DFT results

## radium cadmium phosphide RaCd2P2 [P-3m1]
DFT-r2SCAN results
density: 6.350 g/cm³
mean distance to the nearest neighbour: 2.816 Å
lattice constant a: 4.455 Å
lattice constant c: 7.803 Å
mean distance from the P site to its 4 nearest neighbours: 2.701 Å

## intermetallic WZn2Ag [P4/mmm]
r²SCAN+SOC results
density of states within about 0.2 eV of the Fermi level: 0.306 states/eV per atom